I-42d CdSnP2(101) on I-42d CdSiAs2(101)
functional: r²SCAN+rVV10 with dielectric-dependent hybrid r²SCAN band edges
remark: not checked against measurements
valence-band edge of the film above that of the substrate: -0.16 eV
conduction-band edge of the film above that of the substrate: -0.41 eV

P21/c As2S3(010) on P21/c XeF4(10-2)
functional: r²SCAN+rVV10 with HSE06 band edges
valence-band edge of the film above that of the substrate: 3.52 eV
conduction-band edge of the film above that of the substrate: 1.58 eV

C-type dysprosium oxide (110)/rhombohedral RbHoO₂(101̄4) heterostructure
functional: r²SCAN+rVV10 with HSE06 band edges
remark: 4f levels left out
valence-band edge of the film above that of the substrate: -0.19 eV
conduction-band edge of the film above that of the substrate: 0.24 eV

orthorhombic perovskite barium titanate (010)/α-NaFeO2-type potassium bismuth sulfide (101̄4) heterostructure
functional: r²SCAN+rVV10 with HSE06 band edges
valence-band edge of the film above that of the substrate: -1.78 eV

trigonal Sm₂O₂Se(011̄1)/orthorhombic magnesium silicon nitride (100) heterostructure
functional: r²SCAN+rVV10 with HSE06 band edges
remark: 4f levels left out
valence-band edge of the film above that of the substrate: 1.18 eV
conduction-band edge of the film above that of the substrate: -1.44 eV

R3m GeTe(11-20) on I41/amd TiO2(101)
functional: r²SCAN+rVV10 with HSE06 band edges
valence-band edge of the film above that of the substrate: 3.55 eV
conduction-band edge of the film above that of the substrate: 0.66 eV

rhombohedral thorium(IV) nitride (0001)/rhombohedral magnesium cyanamide (011̄2) heterostructure
functional: r²SCAN+rVV10 with HSE06 band edges
valence-band edge of the film above that of the substrate: 1.37 eV
conduction-band edge of the film above that of the substrate: -1.42 eV

cubic copper(I) bromide (110)/cubic gallium arsenide (110) heterostructure
functional: r²SCAN+rVV10 with dielectric-dependent hybrid r²SCAN band edges
remark: not checked against measurements
valence-band edge of the film above that of the substrate: -0.78 eV
conduction-band edge of the film above that of the substrate: 0.55 eV
expt.: the interface of GaAs with CuBr: valence band offset = 0.85 eV (GaAs's edge is the higher, photoemission), conduction band offset = 0.74 eV (CuBr's edge is the higher, photoemission)

cubic gallium arsenide (110)/loellingite iron diarsenide (010) heterostructure
functional: r²SCAN+rVV10 with HSE06 band edges
valence-band edge of the film above that of the substrate: 0.23 eV
conduction-band edge of the film above that of the substrate: 0.22 eV

I-42d AgAlSe2(110) on P-3m1 La2O3(0001)
functional: r²SCAN+rVV10 with HSE06 band edges
valence-band edge of the film above that of the substrate: 1.14 eV
conduction-band edge of the film above that of the substrate: -1.82 eV

silicon carbide (111)B (F4̄3m)/cubic gallium nitride (111)A heterostructure, fit 3
functional: HSE06
remark: not checked against measurements
valence-band edge of the film above that of the substrate: 0.12 eV
conduction-band edge of the film above that of the substrate: -0.68 eV
expt.: the interface of GaN with SiC: valence band offset = 0.48 eV (in size, (0001) face, type II, capacitance-voltage); the interface of SiC with GaN: conduction band offset = 0.62 eV (in size, on 6H-SiC, type-II)

Ia-3d Y3Al5O12(110) on Fm-3m PbS(110)
functional: r²SCAN+rVV10 with HSE06 band edges
valence-band edge of the film above that of the substrate: -3.07 eV

γ-Ca₂GeO₄(100)/tetragonal barium ditelluride (112) heterostructure
functional: r²SCAN+rVV10 with HSE06 band edges
valence-band edge of the film above that of the substrate: -4.23 eV
conduction-band edge of the film above that of the substrate: 0.15 eV

tetragonal CdZnTe₂(100) [zincblende (110)]/cubic cadmium selenide (110) heterostructure
functional: r²SCAN+rVV10 with HSE06 band edges
remark: not checked against measurements
valence-band edge of the film above that of the substrate: 0.75 eV
conduction-band edge of the film above that of the substrate: 0.89 eV

Fm-3m CsH(110) on Fd-3m La2Hf2O7(110)
functional: r²SCAN+rVV10 with HSE06 band edges
valence-band edge of the film above that of the substrate: 2.27 eV
conduction-band edge of the film above that of the substrate: -0.42 eV

I-42d SiO2(110) on Pca21 ZrO2(100)
functional: r²SCAN+rVV10 with HSE06 band edges
valence-band edge of the film above that of the substrate: -1.25 eV
conduction-band edge of the film above that of the substrate: 1.07 eV

tetragonal copper indium diselenide (103)/tetragonal copper aluminum diselenide (103) heterostructure, fit 2
functional: r²SCAN+rVV10
remark: not checked against measurements
valence-band edge of the film above that of the substrate: 0.15 eV
conduction-band edge of the film above that of the substrate: -1.35 eV

F-43m CuBr(100) on R-3 La4Ti3O12(10-14)
functional: r²SCAN+rVV10 with HSE06 band edges
valence-band edge of the film above that of the substrate: 2.02 eV
conduction-band edge of the film above that of the substrate: -0.29 eV

cation-ordered rock-salt lithium orthoniobate (100)/cubic calcium selenide (100) heterostructure
functional: r²SCAN+rVV10 with HSE06 band edges
valence-band edge of the film above that of the substrate: -2.97 eV
conduction-band edge of the film above that of the substrate: -0.33 eV

hexagonal Sr₃GaN₃(0001)/tetragonal tellurium dioxide (110) heterostructure
functional: r²SCAN+rVV10 with HSE06 band edges
valence-band edge of the film above that of the substrate: 1.73 eV
conduction-band edge of the film above that of the substrate: -0.97 eV

tetragonal silver indium selenide (110)/chalcopyrite silver gallium telluride (110) heterostructure
functional: r²SCAN+rVV10 with HSE06 band edges
remark: not checked against measurements
valence-band edge of the film above that of the substrate: -0.54 eV
conduction-band edge of the film above that of the substrate: -0.71 eV

orthorhombic perovskite calcium manganite (010)/orthorhombic Ca₃VN₃(100) heterostructure
functional: r²SCAN+rVV10 with HSE06 band edges
valence-band edge of the film above that of the substrate: -1.58 eV
conduction-band edge of the film above that of the substrate: -1.58 eV

cubic copper(I) bromide (110)/cubic indium phosphide (110) heterostructure
functional: r²SCAN+rVV10
remark: not checked against measurements
valence-band edge of the film above that of the substrate: 0.67 eV
conduction-band edge of the film above that of the substrate: 0.49 eV

orthorhombic perovskite barium titanate (100)/tetragonal AlInAs₂(100) [zincblende (110)] heterostructure
functional: r²SCAN+rVV10 with HSE06 band edges
valence-band edge of the film above that of the substrate: -2.93 eV
conduction-band edge of the film above that of the substrate: -0.82 eV

cubic gallium antimonide (110)/tetragonal InGaSb₂(100) [zincblende (110)] heterostructure
functional: r²SCAN+rVV10 with dielectric-dependent hybrid r²SCAN band edges
remark: not checked against measurements
valence-band edge of the film above that of the substrate: -0.11 eV
conduction-band edge of the film above that of the substrate: 0.41 eV

tetragonal zinc germanium arsenide (110)/tetragonal cadmium silicon arsenide (110) heterostructure
functional: r²SCAN+rVV10 with dielectric-dependent hybrid r²SCAN band edges
remark: not checked against measurements
valence-band edge of the film above that of the substrate: 0.33 eV
conduction-band edge of the film above that of the substrate: -0.23 eV

wurtzite-stannite Cu₂MgSiS₄(010)/titanium dioxide (100) (P4₂/mnm) heterostructure
functional: r²SCAN+rVV10 with HSE06 band edges
valence-band edge of the film above that of the substrate: 2.20 eV
conduction-band edge of the film above that of the substrate: 1.94 eV

P63/m Si3N4(10-10) on Fm-3m LiBr(100)
functional: r²SCAN+rVV10 with HSE06 band edges
valence-band edge of the film above that of the substrate: 1.17 eV
conduction-band edge of the film above that of the substrate: 0.82 eV

orthorhombic palladium tetrafluoride (110)/tetragonal thallium indium diselenide (110) heterostructure
functional: r²SCAN+rVV10 with HSE06 band edges
valence-band edge of the film above that of the substrate: -2.18 eV

orthorhombic Ag₂BaSnSe₄(001)/monoclinic lanthanum oxyorthosilicate (100) heterostructure
functional: r²SCAN+rVV10 with HSE06 band edges
valence-band edge of the film above that of the substrate: 2.38 eV
conduction-band edge of the film above that of the substrate: -2.99 eV

triclinic magnesium pyrovanadate (001)/cubic potassium oxide (111) heterostructure
functional: r²SCAN+rVV10 with HSE06 band edges
valence-band edge of the film above that of the substrate: -2.92 eV
conduction-band edge of the film above that of the substrate: -1.92 eV

P-4m2 InGaAs2(112) [zincblende (110)] on I-42d ZnGeAs2(110), fit 2
functional: HSE06
remark: not checked against measurements
valence-band edge of the film above that of the substrate: 0.04 eV
conduction-band edge of the film above that of the substrate: -0.42 eV